Computed values

HSE06 ΔSCF on r²SCAN+rVV10 geometries gives a surface Zn atom (bonded to 4 O; 1.3 Å below the adsorbate-free surface's top heavy atom; one of 2 alike) beside the adsorbed product of the step O-SnMe3* + H2O → O-SnMe2(OH)* + CH4 (earlier: SnMe4 binds at O-H and loses Me as CH4) on hydroxylated (0001) surface of wurtzite ZnO with 5.6 bridging OH groups per nm² (surface coverage 0.92 nm⁻²) (remark: its lab check passed, but had no case like this; the slab has an unscreened polarization field; the slab's own field lowers the top's lines by roughly 0.2 eV against the substrate's; its calibration, in a metal, may not carry over; the product may have lower forms) a Zn 2p3/2 BE (vs. E_vac of the adsorbate-free surface, one-point calibration to experiment) of 1024.55 eV.